Simulation summary

| formula | symmetry | functional | result |
|---|---|---|---|
| TmCo3B2 | P6/mmm | DFT (r2SCAN) | abs. cross section per particle volume (small sphere in water, 400–700 nm) 16 μm²/μm³; abs. cross section per particle volume (small sphere in water, 700–1350 nm) 4.7 μm²/μm³ |
| Cs2Li2CdCl6 | C2/m | r2SCAN+rVV10 | CBM effective mass 0.52 m_e |
| Cu5Mn2(PO4)4(OH)2 | P-1 | r2SCAN+U | number of electrons in occupied 3d states per Cu atom 9.2; centre of gravity of the occupied Cu 3d states with respect to the top of the valence band -3.69 eV; number of electrons in occupied 3d states per Mn atom 5.2; centre of gravity of the occupied Mn 3d states with respect to the top of the valence band -1.94 eV; number of electrons in occupied 1s states per H atom 0.3; centre of gravity of the occupied H 1s states with respect to the top of the valence band -6.91 eV |
| Rh2AgB | P-3m1 | DFT (r2SCAN) | product of resistivity and electron mean free path along the least favourable axis 10.5 ×10⁻¹⁶ Ω m² |
| Cs3IrF6 | C2/m | DFT (r2SCAN) | me* at 18° from [101] 2.7 m_e; me* at 14° from [10−1] 3.3 m_e; b-axis electron effective mass 3.7 m_e |
| Pd4CuGaP | P4/mmm | DFT (r2SCAN) | minimum palladium–phosphorus bond distance d_min 2.44 Å; minimum palladium–copper bond distance d_min 2.68 Å; minimum palladium–gallium bond distance d_min 2.68 Å |
| Hf5Ru4Al | P4/mmm | DFT (r2SCAN) | perceptual lightness L* 77; CIE a* -1; CIELAB b* (+ yellow, − blue) 3; CIELAB chroma C* 3 |
| C14H15BrO4S | P-1 | r2SCAN+rVV10 shifted to the HSE06 gap | refractive index for 589 nm light polarised at an angle of 50° to the b-axis 1.61; refractive index approximately perpendicular to (001) at a wavelength of 589 nm 1.78; index of refraction at 26° to the a-axis for a wavelength of 589 nm 1.92 |
| Rb2GaAs2 | P21/c | r2SCAN+rVV10 | ⟨q_Bader⟩(Rb) 0.76 e; ⟨q_Bader⟩(Ga) 0.43 e; ⟨q_Bader⟩(As) -0.98 e |
| NbNi6Ga | P4/mmm | DFT (r2SCAN) | number of electrons in occupied 4d states per Nb atom 4.4; normalized first moment of the occupied Nb 4d projected density of states about EF -3.67 eV; number of electrons in occupied 3d states per Ni atom 8.8; normalized first moment of the occupied Ni 3d projected density of states about EF -2.19 eV; number of electrons in occupied 4s states per Ga atom 1.3; normalized first moment of the occupied Ga 4s projected density of states about EF -7.66 eV |
| MnCrSnO6 | P42nm | r2SCAN+U | basal-plane hole effective mass 8.7 m_e; mh* along c 9.5 m_e |
| Na2TlAg3Br6 | C2/m | r2SCAN+rVV10 | ⟨q_Bader⟩(Na) 0.88 e; ⟨q_Bader⟩(Tl) 0.63 e; ⟨q_Bader⟩(Ag) 0.53 e; ⟨q_Bader⟩(Br) -0.66 e |